Calculated properties

the aqueous cleavage of the Si-N bond of Si(NHSiH3)2(NH2)-NH2 (a cluster model of silicon nitride) by HF with HCl, 3 further explicit waters, etchant at 1 mol/L, its parts already together, associative path
functional: PBE0-D3(BJ)/SMD//B3LYP-D4
remark: this method missed its lab check; the change with temperature is unreliable; ωB97M-V's Si-N barriers are far below those from measured etch rates
per-bond log10 TST rate (rate in s⁻¹) for 1 M preassociated etchant at T = 80 °C: 4.5

aqueous-phase scission of the scandium–oxygen bond in Sc(OH)F(H2O)-OSc(OH)2(H2O) (a molecular model for Sc2O3) by H3PO4, 3 additional explicit H₂O, etchant at 1 mol L⁻¹, path starting with binding of the new group at the metal center
functional: ωB97M-V/C-PCM//B3LYP-D4
remark: this method missed its lab check; the change with temperature is unreliable; the metal has fewer neighbors than in many solids, so may react far more easily than its film; the metal may hold too few waters; ωB97M-V's barriers on metals are below measured ones; forms with a further bridge, which can be much lower, were left out
log10 k (Eyring, per bond, k in s⁻¹, 80 °C, 1 M etchant): 3.4
log10 k (Eyring, per bond, k in s⁻¹, 160 °C, 1 M etchant): 5.0

wet-etch step in which aqueous F⁻ together with NH4⁺ breaks the Ge-Si bond of Ge(SiH3)2(OH)-SiH3 (cluster model for SiGe), direct mechanism with no adduct intermediate, 3 additional explicit waters, preformed etchant complex at 1 mol/L
functional: PBE0-D3(BJ)/SMD//B3LYP-D4
remark: this method missed its lab check; the change with temperature is unreliable; rough, as its top isn't a saddle; ωB97M-V's barriers for Ge and SiGe are far above those from measured etch rates
per-bond log10 TST rate (rate in s⁻¹) for 1 M preassociated etchant at T = 80 °C: -10.5

Si-O bond cleavage in Si(OH)3-OH by H2PO4⁻ in aqueous solution, extra explicit waters: 3, etchant: 1 M, mechanism: associative
functional: ωB97M-V/C-PCM//B3LYP-D4
remark: this method missed its lab check; the change with temperature is unreliable
log10 k (Eyring, per bond, k in s⁻¹, 160 °C, 1 M etchant): 2.7